formula & functional & r(Cd-O), leaving ligand, reactant geometry [Å] & total bond order to the leaving ligand (Wiberg-Mayer analysis) & reciprocal of the compliance constant of the bond that breaks [N/m] & atoms-in-molecules (AIM) charge on the leaving ligand in the reactant [e] & D_e to unrelaxed fragments [kJ/mol] \\
\hline
gas-phase reaction Cd(OiPr)2 → Cd(OiPr) + OiPr & PBE0-D3(BJ) & 1.969 & 0.48 & 274 & -0.58 & 291 \\